Calculated properties

ScTiCoRu in F-43m
functional: r²SCAN
avg. Bader vol. (Sc): 9.6 Å³
avg. Bader vol. (Ti): 10.2 Å³
avg. Bader vol. (Co): 16.8 Å³
avg. Bader vol. (Ru): 22.6 Å³

AgMgIn₂Te₄ in Fmm2, #42
functional: r²SCAN+rVV10
avg. Bader vol. (Ag): 25.7 Å³
avg. Bader vol. (Mg): 7.9 Å³
avg. Bader vol. (In): 26.6 Å³
avg. Bader vol. (Te): 46.5 Å³